We ran PET-OMat-S (machine-learned potential) on Mg2Y3Au2AgIn [Amm2] (remark: doubtful: it relaxed to a cell whose proportions differ from the given one's by over 8%) and found that its lowest optical phonon at the zone centre (negative if imaginary) is 66.18 cm⁻¹. We ran DFT (r2SCAN) on tetragonal ordered CuS0.5Te0.5 [I-42d] and found that its lattice constant a is 5.500 Å and its lattice constant c is 10.97 Å. When a (101)-oriented surface of tetragonal CoSn4 [P4/nbm] (d_slab = 8.3 Å) is calculated with SOGGA, the density of states within about 0.2 eV of the Fermi level is 0.605 states/eV per atom. When a (001)-oriented surface of tetragonal Ba2AuO4 [I4/mmm] (d_slab = 12.9 Å) is calculated with HSE12s (remark: doubtful), the work function is 3.1 eV.